DFT results

## ScTiCu4GaAl (P4/mmm)
EV93 results
mean density of states in a window of roughly ±0.4 eV centred on EF: 0.320 states/eV per atom

## Sc4As3S (Cmmm), neutral S-on-As antisite defect (S_{As}) (site 1 of 2), supercell size: 32 atoms, reference: pure elements
GGA-PBEsol results
E_f: -1.2 eV

## BaAuP (P63/mmc), Sn substituting for P, 5.56% Sn
TM results
mean density of states in a window of roughly ±0.4 eV centred on EF: 0.189 states/eV per atom

## Ba4AgZn3 (Pmm2), neutral Ba monovacancy (V_{Ba}) (next to 7 Zn), supercell size: 32 atoms, reference: pure elements
WC results
remark: doubtful: it includes the strain energy of another functional's geometry
E_f: 2.7 eV

## SrScPt2In (I-4m2), neutral Pt monovacancy (V_{Pt}), cell size N_atoms = 25
GGA-PBEsol results
mean density of states in a window of roughly ±0.4 eV centred on EF: 0.680 states/eV per atom

## InCu3Au4Sn4 (C2/m)
HSE results
remark: doubtful: it includes the strain energy of another functional's geometry
formation enthalpy: -0.1 eV atom⁻¹

## RuTlOCl4 (C2/m)
rVV10 results
remark: without LO-TO splitting
highest Γ-point phonon frequency: 685 1/cm

## FePt2Ni (P4/mmm)
r²SCAN results
mean density of states in a window of roughly ±0.4 eV centred on EF: 0.633 states/eV per atom
spin polarisation near the Fermi level: -58.82 %
largest on-site spin moment: 3.510 μ_B

## Ta5Fe (P4/mmm)
HISS results
magnetic moment: 0.1 μB/atom

## PtNi3 (P63/mmc), Co substituting for Ni, 1 in 18
GGA-PBEsol results
mean density of states in a window of roughly ±0.4 eV centred on EF: 1.553 states/eV per atom
spin polarisation near the Fermi level: -58.76 %
total spin moment per cell: 15.99 μ_B
largest on-site spin moment: 1.926 μ_B

## MgRhSi2 (Cmcm)
v2-sregTM results
theoretical E_gap: 0.0 eV

## CsK2Br3 (P-3m1), substitutional S on the Br site (S_{Br}) (next to 6 K), sublattice concentration 1/12
r2SCAN+rVV10 results
ΔE_sub: 3.1 eV

## B11 TiAg, substitutional Mn on the Ti site (Mn_{Ti}), sublattice concentration 1/16
HSE12s results
remark: doubtful: the cells may be in different spin or electronic states, so their differences needn't come from the stated change
mean density of states in a window of roughly ±0.4 eV centred on EF: 0.384 states/eV per atom

## Ti4Mn16Al3Ga (P-43m)
PET-OMat-S (machine-learned potential) results
transverse sound velocity vt of the polycrystalline aggregate: 3.134 km/s
θD from the mean sound velocity: 453.1 K

## TaW2Mo (P4mm), (110)-oriented surface, 9.0 Å thin film
SG4 results
mean density of states in a window of roughly ±0.2 eV centred on EF: 0.701 states/eV per atom

## γ-MoC
rev-vdW-DF2 results
mean density of states in a window of roughly ±0.4 eV centred on EF: 0.233 states/eV per atom

## Mg2Cd3S3Se2 (R3m)
PBEsol+D3 results
remark: doubtful: it includes the strain energy of another functional's geometry
formation enthalpy: -0.9 eV atom⁻¹

## K3NaAg2As2 (Pm), substitutional Cs on the K site (Cs_{K}) (next to 4 Ag, 4 As, 4 K and 3 Na), sublattice concentration 1/12
HSE results
theoretical widest band gap in the vicinity of the Fermi level: 1.451 eV
theoretical E_LUMO − E_HOMO: 1.451 eV

## Ag2GeTe3 (Cmc21), (010)-oriented surface, 3.8 Å thin film
HSE results
theoretical lowest direct band-gap energy E_dir: 1.996 eV

## MoP2 (Cmc21)
WC results
mean density of states in a window of roughly ±0.2 eV centred on EF: 0.171 states/eV per atom

## Sr5CaO6 (C2/m), substitutional S on the O site (S_{O}) (site 2 of 2), sublattice concentration 1/24
vdW-DF results
theoretical widest band gap in the vicinity of the Fermi level: 3.373 eV
theoretical E_LUMO − E_HOMO: 3.373 eV

## CsHO (Pnma), (100)-oriented surface, 8.8 Å thin film
LDA results
remark: doubtful: it includes the strain energy of another functional's geometry
specific surface energy: 0.3 J/m^2

## Sc2Al3N5 (Imm2), S substituting for N (next to 4 Al), 1 in 25
HSE results
theoretical widest band gap in the vicinity of the Fermi level: 3.701 eV
theoretical E_LUMO − E_HOMO: 0.000 eV

## Zr3MoAl2N2 (P3m1), substitutional vanadium on the Zr site (site 1 of 3), sublattice concentration 1/12
GGA-PBEsol results
mean density of states in a window of roughly ±0.4 eV centred on EF: 0.464 states/eV per atom

## CoPt3Ni2 (C2/m), (100) surface, 12.9 Å film
LDA results
vacuum work function: 5.4 eV

## BaGa4O7 (C2/c), substitutional S on the O site (S_{O}) (site 3 of 4), sublattice concentration 1/14
GAM results
remark: doubtful: it includes the strain energy of another functional's geometry
ΔE_sub: 2.2 eV

## Sr2Ga2Ge (C2/m), (001) surface, 10.5 Å film
HSE results
mean density of states in a window of roughly ±0.2 eV centred on EF: 0.364 states/eV per atom

## HfTa4Si3 (I4/mcm), (101)-oriented surface, 9.0 Å thin film
GGA-PBEsol results
mean density of states in a window of roughly ±0.2 eV centred on EF: 0.621 states/eV per atom

## La3PAs2 (Immm)
PET-MAD-S 1.6 (machine-learned potential) results
atomic volume: 28 Å^3/atom

## ScAu8Ga2 (P-1), (100) surface, 9.9 Å film
HSE results
theoretical E_gap: 0.0 eV

## UCrO4 (P21/c), (001) surface, 10.7 Å film
GGA-PBEsol results
specific surface energy: 1.0 J/m^2

## RuNi2Cu (R3m), (11-20)-oriented surface, 3.8 Å thin film
r²SCAN results
spin polarisation near the Fermi level: -33.81 %
largest on-site spin moment: 1.512 μ_B